DFT results

r2SCAN predicts that a Cu atom occupying an Ir lattice site in cubic AlIr (space group Pm-3m) has a Bader charge of Cu of -0.73 e, a magnetic moment of Cu of 0 μB, a relaxation volume of -1.2 Å³, a shortest Cu-Al distance of 2.54 Å and a shortest Cu-Ir distance of 3.01 Å.
r2SCAN on r2SCAN+rVV10 geometries gives a surface Cu atom (bonded to 9 Cu, and to Cu of the adsorbate; level with the adsorbate-free surface's top heavy atom; one of 3 alike) beside the adsorbed product of the step Cu(acac)2 → Cu(acac)* + acac* on bare Cu(111) surface (1.14 nm⁻² coverage) (remark: the product may have lower forms) a Bader charge of Cu (ground state) of -0.01 e, a Bader charge of Cu (with the core hole, counting its charge) of 0.48 e and a range of the initial-state Cu 2p3/2 shifts over the like atoms (highest less lowest) of 0.13 eV.